First-principles data

In2SnBi (P4mm)
functional: r2SCAN+rVV10
mass per unit volume: 8.36 g/cm3
energy relative to the most stable decomposition products: 122 meV/atom
cohesive energy of the solid: 2.72 eV atom⁻¹
DOS at the Fermi level: 0.51 per eV per atom

GeS (R3m, rhombohedral)
functional: optB86b-vdW
mass per unit volume: 4.27 g/cm3
energy relative to the most stable decomposition products: 35 meV/atom
expt.: GeS (amorphous): density = 3.31 g/cm³

ordered NiGe0.25Si0.75 (P21/m, monoclinic)
functional: DFT (r2SCAN)
mass per unit volume: 6.64 g/cm3
energy relative to the most stable decomposition products: 23 meV/atom
cohesive energy of the solid: 4.97 eV atom⁻¹
DOS at the Fermi level: 0.26 per eV per atom

Cu4Be (P4/mmm)
functional: DFT (r2SCAN)
mass per unit volume: 8.15 g/cm3
energy relative to the most stable decomposition products: 8 meV/atom
DOS at the Fermi level: 0.27 per eV per atom

AsBePSi (Cc, monoclinic)
functional: DFT (r2SCAN)
mass per unit volume: 3.34 g/cm3
energy relative to the most stable decomposition products: 4 meV/atom
cohesive energy of the solid: 4.05 eV atom⁻¹

CsLaNbO7Ta (Pc, monoclinic)
functional: DFT (r2SCAN)
mass per unit volume: 6.34 g/cm3
cohesive energy of the solid: 6.70 eV atom⁻¹

Ni2Zn3 (I4/mmm)
functional: DFT (r2SCAN)
mass per unit volume: 8.60 g/cm3
energy relative to the most stable decomposition products: 32 meV/atom
cohesive energy of the solid: 2.95 eV atom⁻¹
DOS at the Fermi level: 0.32 per eV per atom

intermetallic MnFe3Pd4 (P4mm, tetragonal)
functional: DFT (r2SCAN)
mass per unit volume: 9.62 g/cm3
energy relative to the most stable decomposition products: 85 meV/atom
cohesive energy of the solid: 4.35 eV atom⁻¹
DOS at the Fermi level: 0.27 per eV per atom

AlCe2LiO16V4 (C2/m, monoclinic)
functional: hybrid DFT (HSE06)
mass per unit volume: 3.92 g/cm3
energy relative to the most stable decomposition products: 65 meV/atom

Cu2CdSnSe3S (Cm)
functional: DFT (r2SCAN)
mass per unit volume: 5.51 g/cm3
energy relative to the most stable decomposition products: 13 meV/atom
cohesive energy of the solid: 3.30 eV atom⁻¹

Rb2AgVSe4 (rubidium silver vanadium selenide) (Fddd, orthorhombic)
functional: r2SCAN+rVV10
mass per unit volume: 4.43 g/cm3
energy relative to the most stable decomposition products: 25 meV/atom
cohesive energy of the solid: 3.56 eV atom⁻¹

Li10Be3O8 (lithium beryllium oxide) (P2/c, monoclinic)
functional: DFT (r2SCAN)
mass per unit volume: 2.11 g/cm3
energy relative to the most stable decomposition products: 19 meV/atom
cohesive energy of the solid: 4.63 eV atom⁻¹

GaGeIr2PdSiTe3 (P21/c, monoclinic)
functional: rev-vdW-DF2
mass per unit volume: 9.47 g/cm3
energy relative to the most stable decomposition products: 24 meV/atom

Mn2FeB2 (manganese iron boride) (P4/mbm, tetragonal)
functional: DFT (r2SCAN)
mass per unit volume: 6.96 g/cm3
energy relative to the most stable decomposition products: 37 meV/atom
cohesive energy of the solid: 5.04 eV atom⁻¹
DOS at the Fermi level: 0.52 per eV per atom

KGaSe2 (potassium gallium selenide) (I-4m2, tetragonal)
functional: r2SCAN+rVV10
mass per unit volume: 4.30 g/cm3
energy relative to the most stable decomposition products: 64 meV/atom
cohesive energy of the solid: 3.41 eV atom⁻¹

Zn2AlVN4 (Pc)
functional: DFT (r2SCAN)
mass per unit volume: 4.91 g/cm3
energy relative to the most stable decomposition products: -5 meV/atom
cohesive energy of the solid: 4.65 eV atom⁻¹

As4BaSc8Se6 (P2/m, monoclinic)
functional: DFT (PBEsol)
mass per unit volume: 4.89 g/cm3
energy relative to the most stable decomposition products: 30 meV/atom
DOS at the Fermi level: 0.26 per eV per atom

Hf2Ti2C3H (C2/m, monoclinic)
functional: DFT (r2SCAN)
mass per unit volume: 8.92 g/cm3
cohesive energy of the solid: 6.85 eV atom⁻¹
DOS at the Fermi level: 0.283 per eV per atom

Ba7Fe16N32SnSr16 (P1, triclinic)
functional: DFT (r2SCAN)
mass per unit volume: 4.73 g/cm3
cohesive energy of the solid: 4.43 eV atom⁻¹

BiSc3(BO3)4 (R-3)
functional: DFT (r2SCAN)
mass per unit volume: 4.49 g/cm3
cohesive energy of the solid: 6.61 eV atom⁻¹

Mg3Pt3Au2B (magnesium platinum gold boride) (P-62m, hexagonal)
functional: DFT (r2SCAN)
mass per unit volume: 12.90 g/cm3
energy relative to the most stable decomposition products: 13 meV/atom
cohesive energy of the solid: 4.54 eV atom⁻¹
DOS at the Fermi level: 0.22 per eV per atom

AgS2O7 (C2/c)
functional: DFT (r2SCAN)
mass per unit volume: 3.13 g/cm3
energy relative to the most stable decomposition products: -20 meV/atom
cohesive energy of the solid: 3.94 eV atom⁻¹

Lu2MnSi4 (lutetium manganese silicide) (Amm2, orthorhombic)
functional: DFT (r2SCAN)
mass per unit volume: 7.12 g/cm3
energy relative to the most stable decomposition products: 97 meV/atom
cohesive energy of the solid: 4.86 eV atom⁻¹
DOS at the Fermi level: 0.35 per eV per atom

CrTaO4 (chromium tantalum oxide) (Pbcn, orthorhombic)
functional: DFT (r2SCAN)
mass per unit volume: 7.79 g/cm3
energy relative to the most stable decomposition products: -24 meV/atom
cohesive energy of the solid: 6.64 eV atom⁻¹

HgTa2O6 (mercury tantalum oxide) (Pbcn, orthorhombic)
functional: DFT (r2SCAN)
mass per unit volume: 9.36 g/cm3
energy relative to the most stable decomposition products: 36 meV/atom
cohesive energy of the solid: 6.20 eV atom⁻¹

Cu3P (copper phosphide) (I-43d, cubic)
functional: DFT (r2SCAN)
mass per unit volume: 7.23 g/cm3
energy relative to the most stable decomposition products: 10 meV/atom
cohesive energy of the solid: 3.85 eV atom⁻¹
DOS at the Fermi level: 0.20 per eV per atom
expt.: Cu3P (Cu3As type, hexagonal): density = 7.15 g/cm³

TlAuSe (Cmcm)
functional: DFT (r2SCAN)
mass per unit volume: 8.97 g/cm3
energy relative to the most stable decomposition products: 32 meV/atom
cohesive energy of the solid: 2.98 eV atom⁻¹

NO32Sc8V7 (I-42m, tetragonal)
functional: hybrid DFT (HSE06)
mass per unit volume: 3.76 g/cm3
energy relative to the most stable decomposition products: 42 meV/atom

PbHf3O8 (P2)
functional: DFT (r2SCAN)
mass per unit volume: 9.57 g/cm3
energy relative to the most stable decomposition products: 35 meV/atom
cohesive energy of the solid: 6.78 eV atom⁻¹

VO2Br (P21/m)
functional: r2SCAN+rVV10
mass per unit volume: 3.85 g/cm3
energy relative to the most stable decomposition products: 7 meV/atom
cohesive energy of the solid: 5.04 eV atom⁻¹

Cu4La4Ni8S3SeSi20Y8 (Fmm2, orthorhombic)
functional: DFT (r2SCAN)
mass per unit volume: 5.47 g/cm3
energy relative to the most stable decomposition products: 37 meV/atom
cohesive energy of the solid: 5.28 eV atom⁻¹
DOS at the Fermi level: 0.24 per eV per atom

Na2NbF6 (sodium niobium fluoride) (P-31m, trigonal)
functional: DFT (r2SCAN)
mass per unit volume: 3.48 g/cm3
energy relative to the most stable decomposition products: 18 meV/atom
cohesive energy of the solid: 4.74 eV atom⁻¹